DFT results

compound; space group; case; theory; remark; highest-frequency Γ mode without LO–TO splitting [cm⁻¹]
PbSrBa2O; No. 123; +3.6% (001) biaxial strain; PBE; without LO-TO splitting; 199
NbSeTe; -; 2D form; LDA; without LO-TO splitting; 282
TiIn; P4/mmm; -; r2SCAN; without LO-TO splitting; 236
TiS2; -; 2D form, keeping the ZrS2 lattice; PBE; without LO-TO splitting; 301